Simulation summary

Within PBE, Zr<sub>3</sub>TiO<sub>6</sub>Te<sub>2</sub> (Pm) (under biaxial strain of +1.6% in the (010) plane, other dimensions fixed) is found to have a D(E) averaged from about 0.4 eV below to about 0.4 eV above E<sub>F</sub> of 0.143 states/eV per atom, a strain energy of 2.926 meV per atom and a mean in-plane stress (negative in compression) of 2.028 GPa.